Calculated properties

GaAlSb2 [R3m] was studied in DFT (PBEsol), where its lattice constant a equals 4.344 Å, its lattice constant c equals 21.28 Å, its density equals 4.873 g/cm³ and its mean distance to the nearest neighbour equals 2.655 Å.

Within DFT (PBEsol), MoN (molybdenum mononitride) [P6₃/mmc, No. 194] (uniaxial strain ∥ [112̄0]: -0.8%) is found to have a density of states within about 0.2 eV of the Fermi level of 0.380 states/eV per atom, an energy relative to the unstrained cell of 1.139 meV/atom and a uniaxial stress, positive in tension of -4.474 GPa.

Within PET-OMat-S (machine-learned potential), intermetallic Ni₂CuIn [Amm2, No. 38] is found to have a volume of 13 Å³ per atom.

Within AM05, TiS₂ (titanium disulfide) [P3̄m1, No. 164] (uniaxial strain ∥ [11̄00]: +1.2%) is found to have a density of states within about 0.2 eV of the Fermi level of 0.186 states/eV per atom and a mean Fermi velocity of 3.334 10⁵ m/s.

Within PET-OMat-S (machine-learned potential), ordered Sn₀.₃₇₅Si₀.₆₂₅ [C2/c, No. 15] is found to have a volume of 26 Å³ per atom.

Experiment gives Si0.5Ge0.5 (alloy, amorphous) an optical gap of 1.43 eV (film, hydrogenated a-Si,Ge:H, about 50 at.% Ge, magnetron sputtered, Tauc plot). Within HSE06@PBE, ordered Si₀.₅Ge₀.₅ [Pmma, No. 51] is found to have a calculated band gap of 0.9 eV.

lanthanum platinum oxide (La₂PtO₄) [I4/mmm, No. 139] was studied in DFT (PBE) (remark: doubtful), where its density of states within about 0.2 eV of the Fermi level equals 0.273 states/eV per atom.

Within DFT (PBEsol), alarsite (aluminum arsenate) (+4.5% (0001) biaxial strain) (remark: doubtful) is found to have a hole mass (harmonic mean over directions) of 3.284 m_e.

MgPt [P213] was studied in SCAN, where its calculated band gap equals 0.0 eV.

Within PBEsol+D3(BJ), Li₂CdSiSe₄ [I4̄, No. 82] is found to have a mean electron mass of 0.26 electron masses.

Within DFT-LDA, mitrofanovite Pt₃Te₄ [R3̄m, No. 166] (+2% (0001) biaxial strain) is found to have a density of states within about 0.2 eV of the Fermi level of 0.345 states/eV per atom.

CoNiGeSi [Pmm2, No. 25] (-3% (100) biaxial strain) was studied in rev-vdW-DF2 (remark: doubtful: it relaxed to a cell whose proportions differ from the given one's by over 8%), where its volume equals 12 Å³ per atom.

barium zirconium tin oxide (Ba₄ZrSnO₈) [C2/m, No. 12] was studied in DFT-LDA (remark: doubtful), where its hole mass (harmonic mean over directions) equals 1.666 m_e.

Within optB88-vdW, yttrium indium aluminum nitride (YIn₂AlN₄) [I4/mmm, No. 139] (remark: doubtful: the gap is so narrow that the bands may be crossed or inverted) is found to have a calculated smallest direct gap of 0.490 eV.

niobium tungsten molybdenum sulfide (NbWMo₂S₈) [Cm, No. 8] was studied in GFN1-xTB (tight binding), where its volume equals 17 Å³ per atom.

Within r2SCAN meta-GGA, Ta2WMoP4 [P3m1] is found to have a volume of 15 Å³ per atom.